Q: What does PBEsol give for Sr substituting for Ba in BaCu (space group R-3m) (1 in 14)?
A: The DOS within ~0.4 eV of EF is 0.757 states/eV per atom.

Q: What does PBEsol give for a neutral N-site vacancy in Ti3ZnCN (space group P-3m1) (48-atom cell)?
A: The DOS within ~0.4 eV of EF is 0.522 states/eV per atom.

Task: estimate the WC result for ordered Hf0.5Zr0.5Cr2 (space group F-43m).
Answer: DOS within ~0.4 eV of EF 0.813 states/eV per atom

Task: estimate the r²SCAN result for a substitutional Ca impurity at the La site in La4Sn3 (space group I-43d) (12.5% Ca).
Answer: DOS within ~0.4 eV of EF 0.637 states/eV per atom

Task: estimate the HSE06 result for a substitutional vanadium impurity at the Ti site in TiCu2Al (space group Fm-3m) (1 in 8).
Answer: DOS within ~0.4 eV of EF 0.282 states/eV per atom, spin polarization near the Fermi level 6.45 %, total magnetic moment per cell 2.177 μB and largest atomic spin magnetic moment 2.429 μB

Q: What does PBEsol give for a substitutional Te impurity at the S site (next to 2 Sn and 1 Ti) in a sheet of TiSn3S2Se6 (12.5% Te)?
A: The DOS within ~0.4 eV of EF is 0.215 states/eV per atom.

Task: estimate the rVV10 result for a substitutional Rh impurity at the Pt site (site 1 of 2) in VPt3S8 (space group P-3m1) (1 in 9).
Answer: DOS within ~0.4 eV of EF 0.385 states/eV per atom, spin polarization near the Fermi level 51.12 %, total magnetic moment per cell 3.409 μB and largest atomic spin magnetic moment 1.239 μB

Q: What does r²SCAN+SOC give for Hf6PdIn2 (space group P-62m)?
A: The DOS within ~0.4 eV of EF is 0.855 states/eV per atom.

Q: What does optB88-vdW give for a substitutional Bi impurity at the Te site (site 2 of 3) in ordered Zr0.5Ti0.5Se1.25Te0.75 (space group P1) (1 in 9)?
A: The DOS within ~0.4 eV of EF is 0.458 states/eV per atom.

Q: What does HSEsol give for a substitutional K impurity at the Ba site in BaTeSe2 (space group P4mm) (1 in 8)?
A: The DOS within ~0.4 eV of EF is 0.192 states/eV per atom.

Q: What does LDA give for Ca3Al4Sn2 (space group P31m)?
A: The DOS within ~0.4 eV of EF is 0.345 states/eV per atom.

Q: What does SCAN+rVV10 give for a substitutional Al impurity at the Ni site in NbNiB2 (space group Pnma) (12.5% Al)?
A: The DOS within ~0.4 eV of EF is 0.346 states/eV per atom.

Q: What does PBEsol give for a substitutional Ca impurity at the La site in La2Ru3Fe (space group R-3m) (1 in 8)?
A: The DOS within ~0.4 eV of EF is 1.164 states/eV per atom, the spin polarization near the Fermi level is -20.89 %, the total magnetic moment per cell is 9.574 μB and the largest atomic spin magnetic moment is 2.396 μB.

Q: What does r²SCAN give for a substitutional S impurity at the Se site (site 1 of 2) in Pd3Se4 (space group R-3m) (1 in 16)?
A: The DOS within ~0.4 eV of EF is 0.377 states/eV per atom.

Task: estimate the MS1 result for a substitutional I impurity at the Se site (6-fold site) in YSc6Se8 (space group I4/mmm) (1 in 16).
Answer: DOS within ~0.4 eV of EF 0.371 states/eV per atom

Task: estimate the HSE06 result for a neutral Si-on-Sn antisite (site 2 of 4) in Sn4SiGe5 (space group Cm) (30-atom cell).
Answer: DOS within ~0.4 eV of EF 0.033 states/eV per atom

Q: What does LDA give for a neutral H interstitial in BaSrGa2Al2 (space group P4mm) (24-atom cell)?
A: The DOS within ~0.4 eV of EF is 0.364 states/eV per atom.

Task: estimate the r²SCAN result for YRu2Zn2C (space group P4/mmm).
Answer: DOS within ~0.4 eV of EF 0.446 states/eV per atom

Task: estimate the HSE06 result for a neutral Ag-site vacancy (site 1 of 2) in LaAg4Zn8 (space group C2/m) (26-atom cell).
Answer: DOS within ~0.4 eV of EF 0.414 states/eV per atom

Task: estimate the PBEsol result for a substitutional Li impurity at the Mg site in MgYAu2 (space group P6_3/mmc) (1 in 8).
Answer: DOS within ~0.4 eV of EF 0.538 states/eV per atom

Q: What does N12 give for a substitutional Ir impurity at the Al site (site 2 of 3) in MoAl5 (space group P6_322) (1 in 40)?
A: The DOS within ~0.4 eV of EF is 0.296 states/eV per atom.

Q: What does HSE12s give for a substitutional Sb impurity at the In site in NaCl-type InTe (3.7% Sb) (remark: doubtful: the k-mesh, or the interpolation on it, may be too coarse)?
A: The DOS within ~0.4 eV of EF is 0.435 states/eV per atom.

Task: estimate the PBEsol result for a neutral Mn-on-Fe antisite in Mn2FeSi (space group I4/mmm) (32-atom cell) (remark: doubtful).
Answer: DOS within ~0.4 eV of EF 0.937 states/eV per atom, spin polarization near the Fermi level 70.60 %, total magnetic moment per cell 15.13 μB and largest atomic spin magnetic moment 2.280 μB

Q: What does r²SCAN give for a substitutional Au impurity at the Cr site in MoSi2-type Cr2Al (1 in 18)?
A: The DOS within ~0.4 eV of EF is 0.662 states/eV per atom.